* trigonal InGa5N6 (indium gallium nitride) [P31m], (10-10) biaxial strain, ε = -2%: RPBE theoretical E_gap 1.71 eV
* cubic BaTiO3 (barium titanium oxide) [Pm-3m], same cell size and shape as PbTiO3: HSE06 theoretical E_gap 3.30 eV; vs experiment: unstrained BaTiO3 (Pm-3m): band gap = 3.41 eV (thermal gap from high-temperature equilibrium conductivity (above 600 C), conductivity minimum vs PO2)
* tetragonal SrCeCuO4 (strontium cerium copper oxide) [I4mm]: PBE theoretical E_gap 0.00 eV
* WSSe, sheet: LDA theoretical E_gap 1.70 eV
* monoclinic SnSiO4 [P21], (001) biaxial strain, ε = +3%: HSE06@PBE theoretical E_gap 4.93 eV
* hexagonal VTaSe4 (vanadium tantalum selenide) [P-6m2], under biaxial strain of -3% in the (0001) plane, other dimensions fixed: PBE theoretical E_gap 0.00 eV
* B2 NiAl [Pm-3m], +1.5% shear strain between [110] and [001]: PBEsol theoretical E_gap 0.00 eV; vs experiment: unstrained NiAl (CsCl structure, Pm-3m): band gap = 0 eV (metallic, no gap)
* rhombohedral Sn2CSi [R3m], (0001) biaxial strain, ε = +0.5%: PBE theoretical E_gap 0.00 eV